Calculated properties

DFT (PBE) predicts that Ca2IrIn (100) in Fm-3m (different surface termination) has a surface energy per unit area of 0.90 J m⁻².
DFT (PBEsol) predicts that PdAg10Sb (001) in C2/m has a surface energy per unit area of 0.46 J m⁻².